Computed values

Calculations on CoMoN2 (P63/mmc) (no spin) with DFT-r2SCAN yield a shear elastic modulus of 186 GPa and a tensile modulus of 472 GPa.